Calculated properties

## MgGaInO₄ [No. 160]
optB86b-vdW results
calculated smallest direct gap: 2.512 eV

## HgCdS₂ [No. 115]
DFT-HSE06 results
calculated band gap: 0.98 eV

## Hf₂SnSiO₈ [No. 47]
DFT-PBE results
lattice constant a: 3.107 Å
lattice constant b: 6.649 Å
lattice constant c: 6.752 Å

## GaInSe₂ [No. 160], bromine substitutional on selenium (next to 3 Ga), 1 in every 14, with +2% equibiaxial strain parallel to (0001) in the ordered crystal's frame
SevenNet-0+D3(BJ) (machine-learned potential) results
substitution energy: -0.30 eV

## Al₄ZnMgO₈ [No. 216]
DFT-PBE results
calculated band gap: 4.27 eV

## Sr2HfZrO6 [I4/m], (100) surface, 11.5 Å film
optB88-vdW results
ionization potential: 5.97 eV

## ZnCd₂MgO₄ [No. 6], neutral interstitial oxygen, 32 atoms per supercell, pure elements as reference
DFT-PBE results
remark: doubtful: it includes the strain energy of another functional's geometry
defect formation energy: 1.60 eV

## InAl₃P₄ [No. 215]
CHGNet 0.3.0 (machine-learned potential) results
bulk modulus: 68 GPa

## Ti₂SiGe, (010) thin film, thickness ≈ 7 Å, indices referred to the ordered cell, Pd substituted for the outermost Ge
DFT-PBEsol results
mean distance to the nearest neighbour: 2.535 Å
height between the outermost atoms: 6.067 Å
distance from a replaced site to the nearest atom of the rest of the film: 2.493 Å

## GaIn₃Te₂Se₂ [No. 8]
PBE+D3(BJ) results
lattice constant a: 17.26 Å
lattice constant b: 4.099 Å
lattice constant c: 7.113 Å
density: 5.533 g/cm³
mean distance to the nearest neighbour: 2.652 Å
β of the conventional cell: 99.36 °

## Zr₃HfO₈ [No. 1]
MACE-MPA-0 (machine-learned potential) results
volume: 11.7 Å³ per atom

## BaPb2Zr2TiO9 [P3m1]
DFT-PBE results
hole mass (harmonic mean over directions): 1.707 m_e
highest zone-centre vibration of the computed cell: 765.3 cm⁻¹